Calculations on Cu3GeLa2 in Fmmm with DFT-r2SCAN yield a 5d orbital population per La atom (occupied states) of 2.2, an occupied La 5d band center relative to the Fermi level of -2.21 eV, a 4f orbital population per La atom (occupied states) of 0.2, an occupied La 4f band center relative to the Fermi level of -1.70 eV, a 3d orbital population per Cu atom (occupied states) of 9.7 and an occupied Cu 3d band center relative to the Fermi level of -3.11 eV.